Simulation summary

[r2SCAN ΔSCF] O-enriched TiN(001)/monoclinic HfO2(010)/TiN(001) heterostructure (O excess of 3.7 nm⁻²), N atom (bonded to 6 Ti at 2.10 to 2.14 Å; 3.0 Å from the defect's centre; 2.1 Å into the electrode from the electrode's outer plane) at O on N's site (4.2 Å into the electrode from the electrode's outer plane) in a stack (remark: atoms' shifts narrowly missed their lab check; one small model of the interface): nitrogen 1s photoelectron binding energy E_b below the Fermi level, calibrated to one experimental reference line = 397.24 eV, ΔBE of N 1s (reference: mean line inside the electrode, defect absent) = 0.08 eV
[LAK ΔSCF on r2SCAN geometries] O-enriched TiN(001)/monoclinic ZrO2(010)/TiN(001) heterostructure (O excess of 5.5 nm⁻²), N atom (bonded to 5 Ti at 2.03 to 2.27 Å; 3.1 Å from the defect's centre; in the electrode's outer plane) at interstitial O (1.8 Å into the monoclinic ZrO2(010) from the electrode's outer plane) in a stack (remark: atoms' shifts narrowly missed their lab check; one small model of the interface; includes a wider rearrangement of the stack): nitrogen 1s photoelectron binding energy E_b below the Fermi level, calibrated to one experimental reference line = 396.15 eV, ΔBE of N 1s (reference: mean line inside the electrode, defect absent) = -0.96 eV
[r2SCAN ΔSCF on r2SCAN+rVV10 geometries] AlN(0001) with three NH2 and one NH3 per four outermost Al atoms, one on each, surface N atom (bonded to 4 Al; 2.5 Å below the surface's top heavy atom; one of 12 alike) (remark: its lab check passed, but had no case like this; the slab has an unscreened polarization field): nitrogen 1s ionisation energy referred to the vacuum level and calibrated against one measured line = 400.50 eV, final-state contribution to the N 1s core-level shift relative to the substrate peak = 0.13 eV
[HSE06 ΔSCF on r2SCAN+rVV10 geometries] (0001) face of beta-Si3N4 bearing 6.0 NH2 and 6.0 NH species per square nanometre, surface N atom (bonded to 2 H and Si, and to Hf of the adsorbate; donating an H bond to N; 0.1 Å above the adsorbate-free surface's top heavy atom) beside intact adsorbed Hf(OiPr)4, adsorbate coverage of 0.67 per nm² (remark: its lab check passed, but had no case like this): N 1s core-level binding energy (CLBE, from the surface's pre-adsorption vacuum level, aligned to one measured peak) = 402.53 eV, N 1s core-level shift with respect to the substrate line = 2.09 eV
[HSE06 ΔSCF on r2SCAN+rVV10 geometries] hydroxyl-covered monoclinic HfO2(001) with a bridging OH density of 7.6 × 10¹⁴ cm⁻², N atom (in C9H24HfN3; bonded to 2 C and Hf, and to Hf of the surface) of the adsorbed product of the step O-H* + Hf(NEtMe)4 → O-Hf(NEtMe)3* + HNEtMe, adsorbate coverage of 0.95 per nm² (remark: its lab check passed, but had no case like this; the product may have lower forms): N 1s core-level binding energy (CLBE, from the surface's pre-adsorption vacuum level, aligned to one measured peak) = 402.86 eV
[PBEsol ΔSCF on r2SCAN+rVV10 geometries] Mo(110)-(2×1) with 0.5 ML of O in threefold hollow sites, N atom (bonded to 2 C, and to 2 Mo of the surface) of intact adsorbed pyridine, adsorbate coverage of 0.89 per nm² (remark: its lab check passed, but had no case like this): binding energy of the N 1s photoemission line (zero at the Fermi level, calibrated using one measured line) = 399.38 eV
[PBEsol ΔSCF on r2SCAN+rVV10 geometries] Ru(0001) slab with an ordered (2×2) overlayer of O adatoms in threefold hcp positions (¼ monolayer), N atom (in C3H9AlN; bonded to 3 C and Al) of reacted AlH3(NMe3) (split into C3H11AlN (on O and Ru) and H (on Ru)), adsorbate coverage of 0.99 per nm² (remark: its lab check passed, but had no case like this; other products may be lower; the hole is probably overscreened in this small cell): binding energy of the N 1s photoemission line (zero at the Fermi level, calibrated using one measured line) = 401.73 eV
[r2SCAN ΔSCF on r2SCAN+rVV10 geometries] pristine NiSi(010) in the Pnma setting with b as the smallest lattice parameter, N atom (bonded to C and N, and to Si of the surface) of intact adsorbed benzotriazole, adsorbate coverage of 0.89 per nm² (remark: its lab check passed, but had no case like this; the thin slab distorts; the surface is metastable, as it has a lower form): binding energy of the N 1s photoemission line (zero at the Fermi level, calibrated using one measured line) = 399.13 eV
[r2SCAN ΔSCF on r2SCAN+rVV10 geometries] H-covered Si(100)-p(2×1) with all dimers doubly occupied (one H per dimer Si), N atom (in C6H19AlN3; bonded to 2 C and Al; one of 2 alike) of reacted Al(NMe2)3 (turned into C6H19AlN3 (with H from the slab, on Si)), adsorbate coverage of 0.85 per nm² (remark: its lab check passed, but had no case like this; other products may be lower): N 1s core-level binding energy (CLBE, from the surface's pre-adsorption vacuum level, aligned to one measured peak) = 402.33 eV
[PBEsol ΔSCF on r2SCAN+rVV10 geometries] hydroxyl-covered monoclinic ZrO2(-111) with a bridging OH density of 4.5 × 10¹⁴ cm⁻², N atom (in C6H6N; bonded to H and C, and to Zr of the surface) of the adsorbed product of the step OH* + aniline → NHPh* + H2O, adsorbate coverage of 0.75 per nm² (remark: its lab check passed, but had no case like this; the product may have lower forms): N 1s core-level binding energy (CLBE, from the surface's pre-adsorption vacuum level, aligned to one measured peak) = 402.09 eV
[HSE06 ΔSCF on r2SCAN+rVV10 geometries] (101) surface of α-cristobalite SiO2 with a single-silanol density of 4.9 nm⁻², N atom (in C12H34N4Zr; bonded to 2 C and Zr; one of 2 alike) of reacted Zr(NEtMe)4 (turned into C12H34N4Zr (with H2 from the slab, on O)), adsorbate coverage of 0.61 per nm² (remark: its lab check passed, but had no case like this; other products may be lower): N 1s core-level binding energy (CLBE, from the surface's pre-adsorption vacuum level, aligned to one measured peak) = 403.70 eV
[HSE06 ΔSCF on r2SCAN+rVV10 geometries] bare α-Al2O3(0001), N atom (bonded to 3 H, and to Al of the surface) of intact adsorbed NH3, coverage 0.73 per nm²: N 1s core-level binding energy (CLBE, from the surface's pre-adsorption vacuum level, aligned to one measured peak) = 407.39 eV
[PBEsol ΔSCF on r2SCAN+rVV10 geometries] Ir(111) with a quarter monolayer of O adsorbed at fcc hollows in a (2×2) pattern, N atom (bonded to 2 C and Zr; N-C 1.37 to 1.45 Å, N-Zr 2.15 Å; one of 2 alike) of intact adsorbed ZrCp(NMe2)3, adsorbate coverage of 0.98 per nm² (remark: its lab check passed, but had no case like this): binding energy of the N 1s photoemission line (zero at the Fermi level, calibrated using one measured line) = 397.58 eV
[PBEsol ΔSCF on HSE06 geometries] Si3N4/GaN(1-100) interface, mean line of the regular N atoms inside the GaN in a stack (remark: one small model of the interface): N 1s XPS binding energy from the valence-band edge of GaN, calibrated with one measured peak = 396.15 eV
[LAK ΔSCF on r2SCAN geometries] amorphous Al2O3 between TiN(001) electrodes, N atom (bonded to 5 Ti at 2.08 to 2.27 Å and 1 Al at 2.25 Å; in the electrode's outer plane) in a stack (remark: atoms' shifts narrowly missed their lab check; one small model of the interface; the stack has a lower, rebuilt form): nitrogen 1s photoelectron binding energy E_b below the Fermi level, calibrated to one experimental reference line = 396.94 eV, N 1s core-level shift (CLS) with respect to the mean line inside the electrode = -0.12 eV
[PBEsol ΔSCF on r2SCAN+rVV10 geometries] pristine bixbyite-type In2O3(111), N atom (in C2H6N; bonded to 2 C, and to 2 In of the surface) of the adsorbed product of the step SiMe3(NMe2) → SiMe3* + NMe2*, adsorbate coverage of 0.56 per nm² (remark: its lab check passed, but had no case like this; the product may have lower forms): N 1s core-level binding energy (CLBE, from the surface's pre-adsorption vacuum level, aligned to one measured peak) = 403.12 eV
[PBEsol ΔSCF on r2SCAN+rVV10 geometries] clean NiAl(110) surface, N atom (in H7NSi3; bonded to 3 Si, and to Al of the surface) of reacted trisilylamine (split into H7NSi3 (on Al and Ni) and 2 × H (on Ni)), adsorbate coverage of 1.08 per nm² (remark: its lab check passed, but had no case like this; other products may be lower): binding energy of the N 1s photoemission line (zero at the Fermi level, calibrated using one measured line) = 397.90 eV
[HSE06 ΔSCF on r2SCAN+rVV10 geometries] clean MgO(100) surface, N atom (bonded to 2 C and Ti, and to Mg of the surface; N-C 1.46 Å, N-Ti 2.05 Å, N-surface Mg 2.32 Å; one of 2 alike) of intact adsorbed Ti(NMe2)4, adsorbate coverage of 0.71 per nm² (remark: its lab check passed, but had no case like this): N 1s core-level binding energy (CLBE, from the surface's pre-adsorption vacuum level, aligned to one measured peak) = 402.41 eV
[PBEsol ΔSCF on r2SCAN+rVV10 geometries] (111) surface of TiN with a full oxygen overlayer where the next nitrogen layer would lie and hydrogen on every third oxygen atom (remark: its lab check passed, but had no case like this; an idealized termination): bulk N 1s BE (interior line, vs. E_F, calibrated to one measured peak) = 397.43 eV
[r2SCAN ΔSCF on r2SCAN+rVV10 geometries] clean GaN(10-10) surface, surface N atom (bonded to 3 Ga, and to C of the adsorbate; level with the adsorbate-free surface's top heavy atom) beside intact adsorbed acetic acid, adsorbate coverage of 1.01 per nm² (remark: its lab check passed, but had no case like this; at best metastable, as a reacted form is lower): N 1s core-level binding energy (CLBE, from the surface's pre-adsorption vacuum level, aligned to one measured peak) = 401.93 eV, N 1s core-level shift with respect to the substrate line = 0.14 eV, initial-state term of ΔE_B(N 1s) relative to the substrate line = -0.30 eV, final-state contribution to the N 1s core-level shift relative to the substrate peak = 0.44 eV
[PBEsol ΔSCF on r2SCAN+rVV10 geometries] hydroxylated wurtzite ZnO(0001) with a bridging OH density of 5.6 × 10¹⁴ cm⁻², N atom (in C6H18N3Sn; bonded to 2 C and Sn) of the adsorbed product of the step O-H* + Sn(NMe2)4 → O-Sn(NMe2)3* + HNMe2, adsorbate coverage of 0.92 per nm² (remark: its lab check passed, but had no case like this; the slab has an unscreened polarization field; the slab's own field lowers the top's lines by roughly 0.2 eV against the substrate's; the product may have lower forms): N 1s core-level binding energy (CLBE, from the surface's pre-adsorption vacuum level, aligned to one measured peak) = 401.28 eV
[r2SCAN ΔSCF on r2SCAN+rVV10 geometries] gaseous (bis(trimethylsilyl)amido)diethylindium (InEt2(hmds)), N atom (bonded to 2 Si and In), one molecule in free space (remark: its lab check passed, but lacked some of these elements): nitrogen 1s ionisation energy referred to the vacuum level and calibrated against one measured line = 401.53 eV, N 1s chemical shift referenced to the nitrogen atom bonded to 3 H in the free NH3 molecule = -3.99 eV, N 1s CLS in the initial-state approximation, relative to N bonded to 3 H in an isolated NH3 molecule = -1.38 eV, final-state component ΔE_final of the N 1s shift from N bonded to 3 H in NH3 gas = -2.61 eV
[RPBE ΔSCF on r2SCAN+rVV10 geometries] adsorbate-free Rh(111), N atom (bonded to O and N, and to Rh of the surface) of intact adsorbed N2O, adsorbate coverage of 1.01 per nm² (remark: at best metastable, as a reacted form is lower): binding energy of the N 1s photoemission line (zero at the Fermi level, calibrated using one measured line) = 400.85 eV
[PBEsol ΔSCF on r2SCAN+rVV10 geometries] adsorbate-free W(110), N atom (in C8H23N4Ti; bonded to 2 C and Ti, and to W of the surface; one of 3 alike) of reacted Ti(NMe2)4 (split into C8H23N4Ti (on W) and H (on W)), adsorbate coverage of 0.88 per nm² (remark: its lab check passed, but had no case like this; other products may be lower): binding energy of the N 1s photoemission line (zero at the Fermi level, calibrated using one measured line) = 399.00 eV